Computed values

When CdTe (F-43m) is measured, the C44 is 20.4 GPa (cubic), the Poisson's ratio is 0.4, the longitudinal speed of sound is 3.08 km/s, the transverse speed of sound is 1.7 km/s (zincblende, 300 K) and the Debye temperature is 160 K (cubic).
Task: estimate the DFT-PBEsol result for zinc-blende cadmium telluride.
Answer: stiffness matrix element C44 19.64 GPa, VRH Poisson's ratio 0.348, polycrystalline longitudinal elastic wave velocity v_l 3.215 km s⁻¹, shear sound speed (polycrystalline) 1.552 km s⁻¹ and elastic Debye temperature θ_D 160.0 K

Task: estimate the PET-OMAD-S (machine-learned potential) result for CdSO4 [I-4].
Answer: stiffness matrix element C44 7.18 GPa, VRH Poisson's ratio 0.324, polycrystalline longitudinal elastic wave velocity v_l 2.822 km s⁻¹, shear sound speed (polycrystalline) 1.442 km s⁻¹ and elastic Debye temperature θ_D 184.1 K